First-principles data

PBEsol predicts that the (11-20) surface of ZrAuIn in P63mc (9.1 Å film) has an E_vac − EF of 4.5 eV.

OFR2 gives the (001) surface of IrNi2 in I4/mmm (5.1 Å film) an E_vac − EF of 4.8 eV.

r²SCAN+SOC gives L21 AlTiZr2(110) surface (4.8 Å thick film) an E_vac − EF of 3.6 eV.

LDA gives a (101)-oriented surface of Rh-Sn compound RhSn2 in I4/mcm (4.2 Å thick film) an E_vac − EF of 4.6 eV.

vdW-DF-C09 predicts that a (100)-oriented surface of Co3Al2B2 (cobalt aluminum boride) in Cmmm (4.4 Å thick film) (remark: doubtful: the cell's symmetry or starting geometry may have kept it from a lower structure) has an E_vac − EF of 4.6 eV.

HSE06 gives Nb6CN2(10-10) surface in P-31m (13.8 Å thick film) an E_vac − EF of 3.5 eV.

r2SCAN gives a (010)-oriented surface of MnCoAlB2 (manganese cobalt aluminum boride) in Amm2 (10.1 Å thick film) an E_vac − EF of 4.8 eV.

r²SCAN+D3(BJ)-ATM gives a (110)-oriented surface of Y5InSe4 (yttrium indium selenide) in I4/m (12.9 Å thick film) an E_vac − EF of 2.4 eV.

v2-sregTM gives a (10-10)-oriented surface of PdPtSb2 (palladium platinum antimonide) in P-3m1 (10.7 Å thick film) an E_vac − EF of 4.6 eV.

BEEF-vdW predicts that a (100)-oriented surface of Ca-Zn compound Ca2Zn3 in Immm (6.6 Å thick film) has an E_vac − EF of 3.2 eV.

PBEsol predicts that the (110) surface of AuGeP2 in I-42d (3.9 Å film) has an E_vac − EF of 5.1 eV.

LDA gives a film, in (110) orientation, of Mg-Sc-Ni compound Mg2Sc3Ni2 (approximately 11 Å thick, indexed in the unit cell of the ordered structure) (remark: doubtful) an E_vac − EF of 3.7 eV.